Task: estimate the optB88-vdW//rev-vdW-DF2 result for the CH₃C(O)₂CHC(CH₃)O + O → CH₃C(O)₂CHC(CH₂)O + OH reaction with all species adsorbed on Ru(10-15) (remark: not checked against measurements).
Answer: ΔE_rxn (species adsorbed separately) -0.26 eV

Task: estimate the rev-vdW-DF2 result for the reaction SiHSiH* → 2 SiH* on Mo(321) (remark: not checked against measurements).
Answer: ΔE_rxn (species adsorbed separately) -0.26 eV